Simulation summary

When rhombohedral In2Ga2Al3N7 (space group #160) is calculated with PBEsol, the S-wave velocity of the polycrystalline material is 3.988 km s⁻¹ and the θD^el is 576.6 K.
We ran PBEsol on VNi (space group P21/m) and found that its lowest ω_opt(Γ) (< 0 if imaginary) is 130.4 cm-1.
We ran MS-PBEl on CoPS (space group Pmn21) (+2% uniaxial strain along [100]) and found that its ΔE vs. the undeformed cell is 4.049 meV/atom and its uniaxial stress σ (positive in tension) is 5.093 GPa.
We ran PBEsol on tetragonal ScRhPt2 (space group #123) and found that its compression modulus is 224 GPa.